{"formula": "tetragonal SiS2", "sg": "P42/nmc", "case": "in the unit cell of GeS2", "xc": "rVV10", "elastic constant C33 [GPa]": 22.68, "Poisson's ratio (Hill average)": 0.200}
{"formula": "rhombohedral Sn5STe4", "sg": "R-3m", "xc": "MACE-MPA-0 (machine-learned potential)", "elastic constant C44 [GPa]": 32.19, "Poisson's ratio (Hill average)": 0.285, "longitudinal speed of sound in a polycrystal [km/s]": 3.333, "transverse speed of sound in a polycrystal [km/s]": 1.828, "elastic Debye temperature [K]": 193.0}
{"formula": "orthorhombic Zr2Al3", "sg": "Fdd2", "case": "under biaxial strain of -3% in the (001) plane", "xc": "rVV10", "computed band gap [eV]": 0.00}
{"formula": "trigonal Ti4FeAl2O", "sg": "P-3m1", "xc": "LDA", "net moment [μB per atom]": 0.00}